Calculated properties

Compound, Case, Theory, Remark, C_Q (e²qQ/h) of ¹⁷O [MHz]
amorphous InGaZnO4, "O atom (bonded to 1 In and 2 Ga; 2.66 Å from the defect) at an O vacancy holding two H (charge +2; as one H on metal and a hydroxyl; the missing O was bonded to 1 In, 1 Ga and 1 Zn; nearest metals Zn at 1.9 Å, Ga at 2.0 Å, In at 2.5 Å, Ga at 2.7 Å and Ga at 3.1 Å)", LAK on r²SCAN geometries, such values missed their lab check; a learned potential made the glass, 4.51